DFT results

* reaction RhCp(CO)2* → Rh(CO)2* + (Cp)* on Rh(111) precovered with 1.3 (Cp) per nm², in-plane cell area 1.57 nm²: harmonic transition-state theory on rev-vdW-DF2 (remark: this method missed its lab check on clean surfaces' barriers; DFT didn't follow the whole path; may be too fast, as any rise to the separated fragments isn't counted) log10 of the reactive sticking probability at 300 °C, assuming no blocking by the layer 0.0